Calculated properties

According to r2SCAN+rVV10, SnCs<sub>2</sub>Te<sub>3</sub> [P-1, no. 2] has an E<sub>form</sub> of -0.9 eV/atom.